Calculated properties

With rev-vdW-DF2, we obtain for an adlayer of CH3 on Mo(321) (1.11 nm² cell) an average chemisorption or physisorption energy per adsorbate at 0.9 per nm², negative if bound of -2.82 eV, an average chemisorption or physisorption energy per adsorbate at 3.6 per nm², negative if bound of -2.73 eV, an average chemisorption or physisorption energy per adsorbate at 5.4 per nm², negative if bound of -2.62 eV, an average chemisorption or physisorption energy per adsorbate at 7.2 per nm², negative if bound of -2.58 eV, an average chemisorption or physisorption energy per adsorbate at 9.0 per nm², negative if bound of -2.42 eV and an average chemisorption or physisorption energy per adsorbate at 9.9 per nm², negative if bound of -2.30 eV.